First-principles data

Q: What does DFT (r2SCAN) give for Ni12SiSb3 [#123]?
A: The spectral width of the hyperbolic regime is 0.00 eV and the avg. Im ε_inter for λ from 800 to 2500 nm is 39.

Q: What does DFT (r2SCAN) give for ZrNbMo [Imma]?
A: The spectral width of the hyperbolic regime is 0.00 eV and the avg. Im ε_inter for λ from 800 to 2500 nm is 49.

Q: What does DFT (r2SCAN) give for YNiSi (yttrium nickel silicide) [#187]?
A: The spectral width of the hyperbolic regime is 0.25 eV and the avg. Im ε_inter for λ from 800 to 2500 nm is 27.

Task: estimate the DFT (r2SCAN) result for intermetallic SrRh4Sn2 [#136].
Answer: spectral width of the hyperbolic regime 0.00 eV and avg. Im ε_inter for λ from 800 to 2500 nm 36

Q: What does DFT (r2SCAN) give for intermetallic Zr2V3Rh [#166]?
A: The spectral width of the hyperbolic regime is 0.00 eV and the avg. Im ε_inter for λ from 800 to 2500 nm is 60.

Task: estimate the DFT (r2SCAN) result for SmAuGe (samarium gold germanide) [#186].
Answer: spectral width of the hyperbolic regime 0.00 eV and avg. Im ε_inter for λ from 800 to 2500 nm 16

Task: estimate the DFT (r2SCAN) result for Ca3Ir7B2 (calcium iridium boride) [#166].
Answer: spectral width of the hyperbolic regime 0.00 eV and avg. Im ε_inter for λ from 800 to 2500 nm 65

Q: What does DFT (r2SCAN) give for Y4SbS2 [#63]?
A: The spectral width of the hyperbolic regime is 0.00 eV and the avg. Im ε_inter for λ from 800 to 2500 nm is 31.

Q: What does DFT (r2SCAN) give for intermetallic Cu3Ag [#12]?
A: The spectral width of the hyperbolic regime is 0.00 eV and the avg. Im ε_inter for λ from 800 to 2500 nm is 3.7.

Task: estimate the DFT (r2SCAN) result for intermetallic CaPd6Ag6 [#71].
Answer: spectral width of the hyperbolic regime 0.00 eV and avg. Im ε_inter for λ from 800 to 2500 nm 33

Task: estimate the DFT (r2SCAN) result for intermetallic ZrPd2Zn2 [#12].
Answer: spectral width of the hyperbolic regime 0.00 eV and avg. Im ε_inter for λ from 800 to 2500 nm 30

Task: estimate the DFT (r2SCAN) result for intermetallic Mg2Zn7 [#166].
Answer: spectral width of the hyperbolic regime 0.00 eV and avg. Im ε_inter for λ from 800 to 2500 nm 71

Task: estimate the DFT (r2SCAN) result for HfZr2Se4 (hafnium zirconium selenide) [#12].
Answer: spectral width of the hyperbolic regime 0.06 eV and avg. Im ε_inter for λ from 800 to 2500 nm 21

Q: What does DFT (r2SCAN) give for Ba2Cu4GaGe3 [P-4m2]?
A: The spectral width of the hyperbolic regime is 0.00 eV and the avg. Im ε_inter for λ from 800 to 2500 nm is 27.

Q: What does DFT (r2SCAN) give for intermetallic Sr5CaMg6 [#71]?
A: The spectral width of the hyperbolic regime is 0.00 eV and the avg. Im ε_inter for λ from 800 to 2500 nm is 15.

Task: estimate the DFT (r2SCAN) result for intermetallic Ag4ZnGa5 [#12].
Answer: spectral width of the hyperbolic regime 0.00 eV and avg. Im ε_inter for λ from 800 to 2500 nm 63

Task: estimate the DFT (r2SCAN) result for HfZr2N (hafnium zirconium nitride) [#71].
Answer: spectral width of the hyperbolic regime 0.16 eV and avg. Im ε_inter for λ from 800 to 2500 nm 27

Q: What does DFT (r2SCAN) give for intermetallic CaHg3 [#194]?
A: The spectral width of the hyperbolic regime is 0.00 eV and the avg. Im ε_inter for λ from 800 to 2500 nm is 29.

Q: What does DFT (r2SCAN) give for intermetallic Rh3PdSn2 [#26]?
A: The spectral width of the hyperbolic regime is 0.00 eV and the avg. Im ε_inter for λ from 800 to 2500 nm is 47.

Q: What does DFT (r2SCAN) give for Mg14GaSn [Amm2]?
A: The spectral width of the hyperbolic regime is 0.00 eV and the avg. Im ε_inter for λ from 800 to 2500 nm is 92.

Task: estimate the DFT (r2SCAN) result for La3Ge7 (lanthanum germanide) [#65].
Answer: spectral width of the hyperbolic regime 0.00 eV and avg. Im ε_inter for λ from 800 to 2500 nm 52

Q: What does DFT (r2SCAN) give for intermetallic La2Ga [#62]?
A: The spectral width of the hyperbolic regime is 0.00 eV and the avg. Im ε_inter for λ from 800 to 2500 nm is 45.

Task: estimate the DFT (r2SCAN) result for Ca2Ni3GaGe4 (calcium nickel gallium germanide) [#115].
Answer: spectral width of the hyperbolic regime 0.00 eV and avg. Im ε_inter for λ from 800 to 2500 nm 30

Q: What does DFT (r2SCAN) give for Zr2As [I4/mmm]?
A: The spectral width of the hyperbolic regime is 0.00 eV and the avg. Im ε_inter for λ from 800 to 2500 nm is 37.